DFT results

AgCu3Co4O12 in Im-3 was studied in r2SCAN+U, where its E_f equals -0.81 eV per atom.